Calculated properties

unsupported (101) thin film of I41/amd anatase TiO2 with a thickness of 6 metal-atom layers, 2×1, bare, 1 Al for Ti and 1 interstitial H per cell (39 Å²), dopants in the cation layer just beneath the outermost one by LDA on r2SCAN+rVV10 geometries (remark: the same calculation in r2SCAN+rVV10 missed its lab check) -> segregation energy from the film's middle (negative if favorable) -0.085 eV per Al
unsupported 6-cation-layer ZrO2 (101) slab cleaved from the tetragonal P42/nmc phase, indexed on a 3.6 × 3.6 × 5.2 Å cell, with 2 H2O taken up on each face, doped with 2 Al for Zr and 1 O vacancy per 45 Å² cell, dopants in the outermost cation layer by r2SCAN+rVV10 (remark: this method missed its lab check; includes a lasting rearrangement of the host; the doped film is only metastable with the dopants in the middle) -> segregation energy from the film's middle (negative if favorable) -0.996 eV per Al